Calculated properties

Compound & Symmetry & System & Theory & Remark & Result & observed \\
\hline
BAl2P2As & P3m1 & - & r2SCAN+SOC & - & calculated lowest direct bandgap 1.185 eV & - \\
BaK2GeSSe3 & P1 & - & GW (G₀W₀@r2SCAN) & - & calculated lowest direct bandgap 3.811 eV & - \\
C8H8Br4 & P2_1/c & (001)-plane biaxial strain: +0.75% & HSE06+D3 & - & calculated lowest direct bandgap 4.595 eV; hole conductivity effective mass (directional harmonic mean) 1.661 m_0; energy difference ΔE with respect to the unstrained lattice -0.010 meV/atom; half-trace of the in-plane stress tensor (compression negative) 0.117 GPa & - \\
SiSn & P-3m1 & [11-20] axis strained uniaxially by +2% & hybrid DFT (HSE06) & doubtful & calculated lowest direct bandgap 0.678 eV & - \\
Pb2HfSnO6 & Fm-3m & - & DFT-PBEsol & - & calculated lowest direct bandgap 2.535 eV & - \\
cadmium selenide (CdSe) & P4_2/mnm & (100)-plane biaxial strain: +1.5% & hybrid DFT (HSE06) & - & calculated lowest direct bandgap 1.582 eV; energy difference ΔE with respect to the unstrained lattice 1.998 meV/atom; half-trace of the in-plane stress tensor (compression negative) 0.751 GPa & unstrained CdSe (α, P63mc): band gap 1.74 eV (298 K) \\
Ge2Sb2Se5 & Cm & [100] axis strained uniaxially by +1.5% & HSEsol & doubtful: the cells may differ in a second way, such as a distortion that only some of them made, so their differences needn't come from the stated change & calculated lowest direct bandgap 0.322 eV & - \\
C2I4O2Pt2 & C2/c & - & TASK & - & calculated lowest direct bandgap 2.277 eV & - \\
lithium tantalate (LiTaO3) & Cmmm & - & hybrid DFT (HSE06) & - & calculated lowest direct bandgap 4.431 eV; hole conductivity effective mass (directional harmonic mean) 1.904 m_0 & LiTaO3 (R3c): smallest direct gap 4.9 eV (298 K) \\
InGa7Se7S & P3m1 & at 4.5 GPa & DFT (LDA) & - & calculated lowest direct bandgap 0.815 eV & - \\
LaFCl2 & P6_3/mmc & - & r2SCAN+D3(BJ) & - & calculated lowest direct bandgap 4.838 eV & - \\
K3SeF & Pm-3m & - & GW (G₀W₀@LDA) & - & calculated lowest direct bandgap 3.812 eV & - \\
Ti3SnO8 & Immm & - & DD-RSH-CAM & - & calculated lowest direct bandgap 4.344 eV & - \\
RbLiZnTe2 & I-4m2 & - & DD-RSH-CAM & - & calculated lowest direct bandgap 2.949 eV & - \\
Al6Sb5As & Cm & - & HSE06@PBE & - & calculated lowest direct bandgap 1.669 eV & - \\
SiGe7 & P-4m2 & +3% [001] uniaxial strain, lateral dimensions fixed & M06 & - & calculated lowest direct bandgap 0.911 eV & - \\
C14H14N4O6 & P-1 & - & DFT (LDA) & - & calculated lowest direct bandgap 1.934 eV & - \\
C8H18N4O6 & P2_1/c & - & r2SCAN+D3(BJ) & - & calculated lowest direct bandgap 4.075 eV & - \\
wurtzite-stannite copper zinc silicon selenide & - & P = 1 GPa & hybrid DFT (HSE06) & - & calculated lowest direct bandgap 1.769 eV; median photon energy hν for optical transitions 6.135 eV & Cu2ZnSiSe4 (wurtz-stannite, Pmn21) at ambient pressure: smallest direct gap 2.35 eV (300 K) \\
mercury(I) iodide (HgI) & I4/mmm & - & DD-r2SCANH & - & calculated lowest direct bandgap 2.885 eV & - \\
As2TeO6 & Cmce & - & revM11 & - & calculated lowest direct bandgap 7.089 eV; median photon energy hν for optical transitions 14.13 eV & - \\
ZrRuCoGa & F-43m & - & HSEsol & doubtful & calculated lowest direct bandgap 0.372 eV & - \\
C10H24P2O4 & C2/m & [001] axis strained uniaxially by +1% & r2SCAN+D3(BJ) & - & calculated lowest direct bandgap 3.803 eV & - \\
potassium uranate (K2UO4) & I4/mmm & +3% biaxial strain in (100), no Poisson relaxation & r2SCAN+rVV10+SOC & - & calculated lowest direct bandgap 1.922 eV & - \\
BaCu2TiS4 & I222 & P = 1.5 GPa & sX-LDA & - & calculated lowest direct bandgap 1.734 eV & - \\
Cs4RbCuO2Se & P4/mmm & - & HSEsol & - & calculated lowest direct bandgap 2.012 eV & - \\
Ge2TeS3 & C2 & [010] axis strained uniaxially by +1% & hybrid DFT (HSE06) & - & calculated lowest direct bandgap 2.803 eV; median photon energy hν for optical transitions 6.152 eV & - \\
C4H10NO5Re & Pca2_1 & P = 1 GPa & HSE06+D3 & - & calculated lowest direct bandgap 5.242 eV & - \\
CB4Cl6O & R3m & P = 4 GPa & HSE06+D3 & - & calculated lowest direct bandgap 5.237 eV & - \\
NaBeAs & P6_3/mmc & (10-10)-plane biaxial strain: -1% & HSE12s & - & calculated lowest direct bandgap 2.232 eV & - \\
Nb2Re2S7Te & Pm & +1.5% uniaxial strain along [010] & r2SCAN+D3(BJ) & - & calculated lowest direct bandgap 1.091 eV & - \\
strontium nitride iodide (Sr2NI) & R-3m & - & RS-DDH & - & calculated lowest direct bandgap 3.336 eV & - \\